{"formula": "Co2MoTi3Si3(010)", "sg": "Amm2", "case": "d_slab = 5.4 Å", "xc": "DFT-PBEsol", "work function [eV]": 4.08}
{"formula": "Mg2PtSn", "sg": "P63/mmc", "case": "(0001) surface, 8.4 Å film", "xc": "DFT (LDA)", "work function [eV]": 2.97}
{"formula": "FePtCu2", "sg": "I-4m2", "case": "(100) surface, 3.7 Å film", "xc": "DFT-r2SCAN", "work function [eV]": 4.69}
{"formula": "Sr2Au2Al", "sg": "Fdd2", "case": "(100) surface, 5.4 Å film", "xc": "r2SCAN+D4+SOC", "work function [eV]": 2.83}
{"formula": "TaHf5C6", "case": "(010)-oriented film, approximately 15 Å thick, {110} in cubic notation, with boron replacing the outermost carbon", "xc": "DFT-HSE06", "work function [eV]": 4.20}
{"formula": "Ni3Sc2Y", "case": "(110)-oriented film, ~9 Å thick, outermost Sc replaced by Ti", "xc": "DFT-PBEsol", "work function [eV]": 3.48}
{"formula": "IrYGe(110)", "sg": "Pnma", "case": "d_slab = 7.2 Å", "xc": "DFT-HSE06", "work function [eV]": 3.83}
{"formula": "SnCuPdSc(110)", "sg": "F-43m", "case": "d_slab = 4.5 Å", "xc": "DFT-r2SCAN", "work function [eV]": 3.92}
{"formula": "BiZr(001)", "sg": "P4/nmm", "case": "d_slab = 6.3 Å", "xc": "DFT (LDA)", "work function [eV]": 4.68}
{"formula": "TaAs2(100)", "sg": "I4/mmm", "case": "d_slab = 10.2 Å", "xc": "MS1", "work function [eV]": 4.33}
{"formula": "Cu2La4O(100)", "sg": "I4/mmm", "case": "d_slab = 7.4 Å", "xc": "DFT-HSE06", "work function [eV]": 2.59}
{"formula": "AlGaZn2La", "case": "(100)-oriented film, film thickness ca. 10 Å, Miller indices {100} referred to the underlying tetragonal lattice", "xc": "DFT-HSE06", "work function [eV]": 3.90}
{"formula": "Au2PtLa8(110)", "sg": "C2/m", "case": "d_slab = 10.0 Å", "xc": "r2SCAN+D3(BJ)", "work function [eV]": 2.74}
{"formula": "Ni4MgP2(11-20)", "sg": "R-3m", "case": "d_slab = 9.4 Å", "xc": "SOGGA", "work function [eV]": 4.69}
{"formula": "ZnNi2Sc(110)", "sg": "P4/mmm", "case": "d_slab = 11.0 Å", "xc": "DFT (LDA)", "work function [eV]": 4.35}
{"formula": "VO2(R)", "case": "(001)-oriented surface, d_slab = 7.0 Å", "xc": "DFT-PBEsol", "work function [eV]": 4.70, "observed": "VO2 (P21/c): work function 4.81 eV"}
{"formula": "HfGeS(100)", "sg": "P4/nmm", "case": "d_slab = 3.6 Å", "xc": "DFT-PBEsol", "work function [eV]": 4.58}
{"formula": "Zr2ZnAl", "sg": "I4/mmm", "case": "(100) surface, 10.7 Å film", "xc": "DFT (LDA)", "work function [eV]": 3.53}
{"formula": "ZnPdYb(001)", "sg": "Pnma", "case": "d_slab = 15.6 Å", "xc": "DFT-PBEsol", "work function [eV]": 2.93}
{"formula": "Mg2Rh3In", "sg": "P4/mmm", "case": "(110) surface, 4.4 Å film", "xc": "r2SCAN+SOC", "work function [eV]": 4.16}
{"formula": "ordered Zr0.75Ti0.25S2", "case": "P replacing S (PS) (next to 1 Ti and 2 Zr) in a sheet, 1 in every 24 substituted", "xc": "DFT-PBEsol", "remark": "doubtful", "work function [eV]": 6.31}
{"formula": "Mn2ScYCSi2(010)", "sg": "Cm", "case": "d_slab = 5.5 Å", "xc": "r2SCAN+rVV10", "work function [eV]": 3.98}
{"formula": "AuMoV2(110)", "sg": "P4/mmm", "case": "d_slab = 6.6 Å", "xc": "DFT-PBEsol", "work function [eV]": 4.71}
{"formula": "ZrPdAs2", "case": "(100)-oriented film, roughly 8 angstroms thick, using the ordered phase's crystallographic axes", "xc": "MGGAC", "work function [eV]": 4.72}